Simulation summary

[DFT (LDA)] rhombohedral RbScTe2(11-20) [R-3m], 10.6 Å thin film: electron affinity χ = 3.40 eV